Calculations on wurtzite AlN containing 8.33 at.% scandium relative to total cations ((0001)-oriented film at -1% biaxial strain, single Al44Sc4N48 special quasirandom structure) with r²SCAN+rVV10 yield a theoretical density of 3.354 g/cc, an ω_eff,⊥ of the polar phonons (⊥ c) of 675 cm-1 and an effective polar phonon frequency (∥ c) of 604 cm-1. With RPBE + a Boltzmann size-effect model, we obtain for L12 Mg3In [#221] (Fuchs–Sondheimer p = 0, no grain-boundary scattering, averaged over orientations) (remark: not checked against measurements; its bulk resistivity comes from a calculation that missed its lab check) a ρ(295 K) of a square wire, w = h = 5 nm of 24.1 uOhm cm, a ρ(295 K) of a square wire, w = h = 10 nm of 15.1 uOhm cm, a ρ(295 K) of a square wire, w = h = 20 nm of 10.6 uOhm cm and a ρ(295 K) of a square wire, w = h = 50 nm of 7.84 uOhm cm. With r²SCAN+rVV10, we obtain for Si:ZrO2 (monoclinic P21/c, 12.5% cation substitution, adjacent cation planes ⊥ polar-phase a axis filled in sequence) (Zr28Si4O64 supercell, cell shape and volume relaxed to zero stress) (remark: not checked against measurements) a min(a_pc, b_pc, c_pc) of 5.095 Å, an intermediate pseudo-cubic cell parameter of 5.147 Å and a max(a_pc, b_pc, c_pc) of 5.314 Å. Calculations on P2* on Ir(211) with rev-vdW-DF2 (remark: a pose with a barely broken bond is lower; some starts fell apart, so it may be short-lived) yield a shortest P–Ir bond length between adsorbate and surface of 2.29 Å and a length of the P–P bond in the adsorbed state of 2.44 Å. Calculations on oxygen vacancy in amorphous In–Ga–Zn–O (In:Ga:Zn = 10:1:1) (averaged over O sites with 2 In + 2 Zn neighbours) with DFT-r2SCAN (remark: a learned potential made the glass; not checked against measurements) yield an energy offset from the mean O site, q = +2 of -0.22 eV. With r²SCAN+rVV10, we obtain for the reaction GaCl3(g) → GaCl2* + Cl* (dissociative adsorption; GaCl2 goes to the N rest atom and Cl to the Ga adatom) at an adatom and the nearest rest atom (bare Ga and bare N) on clean GaN(000-1) 2x2, Ga adatom model (lateral cell area of 1.05 nm²) a Bader atomic charge Q(N) of the reacting atom in the transition-state structure of -1.59 e and a Bader atomic charge Q(Cl) of the reacting atom in the transition-state structure of -0.61 e. With r²SCAN+rVV10, we obtain for the 8-formula-unit anatase TiO2 cell containing 2 Mg_Ti and 2 oxygen vacancies (V_O) (most stable arrangement identified, P21 cell fully relaxed at 0 GPa) (remark: not checked against measurements; the anatase cell is probably only metastable; the anatase cell is partly reconstructed) a mean bond distance around Ti of 1.875 Å, a minimum bond length around Ti of 1.788 Å, an effective CN of Ti atoms of 4.6, a largest titanium shift from the ideal position of 0.86 Å, a mean bond distance around Mg of 2.073 Å and a minimum bond length around Mg of 1.958 Å. With harmonic transition-state theory on optB88-vdW//rev-vdW-DF2, we obtain for the reaction N2H4* → NH2NH* + H* on Ru(0001) precovered with 0.6 cymene per nm² (1.59 nm² cell, cymene: p-cymene) (remark: the same calculation in rev-vdW-DF2 missed its lab check on clean surfaces' barriers) a lg(k_fwd/s⁻¹) at 200 °C of 6.4, a lg(k_fwd/s⁻¹) at 300 °C of 7.6, a lg(k_fwd/s⁻¹) at 400 °C of 8.5 and a 300 °C reverse rate constant per site at unit coverages, log10(k/s⁻¹) of 0.5.